Computed values

Compound & System & Method & Remark & Result \\
\hline
near-interface trivalent germanium (two Ge back bonds, one O back bond), HfO$_{2}$ on Ge(001) & 0.4 Å into the Ge from interface 2, the lower (001) face of Ge against HfO2, total charge 0, reaction: Ge-H + H′2 → Ge-H′ + HH′ & RPBE + transition-state theory with a kT/h prefactor & one path at one site in one model; an end point may not be fully relaxed; more than one step, with one saddle converged; not checked against measurements & log10 of the ZPE-corrected reverse rate constant in s⁻¹ at 125 °C 7.0; log10 of the ZPE-corrected reverse rate constant in s⁻¹ at 400 °C 9.7 \\
amorphous In-Ga mixed oxide with a molar In-to-Ga ratio of 1:1 & O atom (bonded to 2 In and 1 Ga; 2.57 Å from the defect) at two interstitial H from a split H2 (charge 0; as one H on metal and a hydroxyl; the metals nearest to either H are In at 1.8 Å, Ga at 2.3 Å, In at 2.7 Å, In at 2.7 Å and In at 2.8 Å) & r2SCAN & not checked against measurements; a learned potential made the glass; with the core hole its sign may differ & O 1s binding energy shift without final-state effects, relative to the O average in the defect-free film -0.24 eV; O 1s BE shift (initial state only, same atom, defective minus pristine) -0.64 eV \\